* zirconium hafnium silicide ZrHf3Si4 (#7): MACE-MPA-0 (machine-learned potential) E_form -0.86 eV atom⁻¹
* fluorite-type CoSi2 (#225): PET-OMat-S (machine-learned potential) Voigt–Reuss–Hill shear modulus 79.50 GPa, Young's modulus (Voigt–Reuss–Hill average) 207.6 GPa, elastic stiffness coefficient c11 253.7 GPa, elastic stiffness coefficient c12 140.0 GPa, elastic stiffness coefficient c44 99.54 GPa; vs expt.: Young's modulus = 160 GPa, C11 = 225 GPa (single crystal, 298 K, ultrasonic), C12 = 138 GPa (single crystal, 298 K, ultrasonic), C44 = 84 GPa (single crystal, 298 K, ultrasonic)
* WSeTe, ultrathin sheet, -2% biaxial strain in its plane: GGA-PBEsol (remark: without LO-TO splitting) maximum zone-center phonon frequency (no LO-TO splitting) 288 cm-1
* AgNiSn intermetallic (#139): r2SCAN meta-GGA E_form 0.05 eV atom⁻¹
* β-CrCsCl3: GGA-PBE (remark: not the ground state; doubtful: it includes the strain energy of another functional's geometry) E_form -1.47 eV atom⁻¹
* Ti2ZnSn intermetallic (#47), at 1.5 GPa: GGA-PBEsol wavenumber of the lowest-lying optical phonon at the Brillouin zone centre (negative if imaginary) 117.6 cm-1
* cadmium mercury sulfide CdHgS2 (#160): PBE+D3+SOC E_form -0.65 eV atom⁻¹
* tungsten niobium telluride WNbTe4, ultrathin sheet, -1% biaxial strain in its plane: r2SCAN meta-GGA E_vac − EF 4.93 eV
* Mn2O3 (R-3c), spins ferromagnetic: GGA-PBEsol unit-cell parameter a 4.743 angstrom, lattice constant c 13.50 angstrom, ρ 5.980 g/cm^3, nearest-neighbor distance averaged over all atoms 1.896 angstrom; vs expt.: Mn2O3 (cubic, Ia-3): density = 4.81 g/cm³ (specific gravity)
* titanium niobium aluminum carbide TiNbAlC (#187), +0.5% biaxial strain in the (0001) plane: PET-MAD-S 1.6 (machine-learned potential) mean atomic volume 14.2 Å³ per atom
* Zr2CN (#156): GGA-PBE mean atomic volume 12.6 Å³ per atom
* Sc4YN5 (I4/mmm), -1% uniaxial strain along [001]: GGA-PBEsol mean atomic volume 11.8 Å³ per atom
* ruthenium manganese cobalt silicide RuMnCoSi (#216): vdW-DF-cx calculated Eg 0.00 eV
* Ni3PtSiGe3 (#6), -1% biaxial strain in the (001) plane: GGA-PBEsol mean atomic volume 13.4 Å³ per atom
* InBAsP (#31): GGA-PBEsol bulk modulus B0 90 GPa
* PtNi3Ga4 intermetallic (#65): GGA-PBEsol E_form -0.43 eV atom⁻¹